Computed values

crystal, space group, system, theory, formation energy [eV per atom]
Ti2GaN, P6_3/mmc, -, GGA-PBEsol, -1.36
ZnCoPd6, P-3m1, 2 + 2 superlattice, GGA-PBEsol, -0.11